Simulation summary

PBEsol run on orthorhombic HgSeTeZn [Pmm2] (remark: without LO-TO splitting) finished: top zone-centre optical mode = 185 1/cm
PBEsol run on tetragonal lead tin selenide (Pb4SnSe5) [I4/mmm] finished: cell length a = 4.294 Å, length of lattice vector c = 30.37 Å, density = 7.962 g/cm3, mean nearest-neighbor separation = 3.015 Å
r²SCAN+rVV10 run on hexagonal SeTeW [P-6m2] (remark: doubtful: it includes the strain energy of another functional's geometry) finished: formation enthalpy = -0.3 eV/atom
GFN1-xTB (tight binding) run on cubic GeSi7 [P-43m], at the lattice parameters of SnSi7 finished: calculated direct band gap = 0.281 eV
r2SCAN run on TbLaTe6, sheet, +0.8% biaxial strain in its plane finished: DOS within ~0.2 eV of E_F = 0.239 states/eV per atom, spin polarisation near the Fermi level = -9.61 %, highest spin magnetic moment among all atomic sites = 5.968 Bohr magnetons
PET-MAD-S 1.6 (machine-learned potential) run on monoclinic GeN2OSi [Cm] finished: cell volume per atom = 13 Å³ per atom
HSE06@PBE run on monoclinic GeN4SiZn2 [Pc], +1.5% isotropic strain within the (001) plane finished: calculated energy band gap = 3.9 eV
PBE0 run on rhombohedral magnesium zinc sulfide (MgZn4S5) [R3m], -1.2% [11-20] uniaxial strain finished: calculated direct band gap = 4.126 eV